Simulation summary

A neutral Au-site vacancy in AuCu₂Sn₃ (P6₃/mmc) (36 atoms/cell) was studied in GGA-PBEsol, where its mean outward NN displacement Δr around the defect equals -0.132 angstrom and its maximum host-atom displacement equals 0.164 angstrom.

Within AM05, Bi substituting for As in CaPd₂PAs (I4mm) (sublattice concentration 1/9) (remark: doubtful: it includes the strain energy of another functional's geometry) is found to have an energy of substitution of 1.21 eV.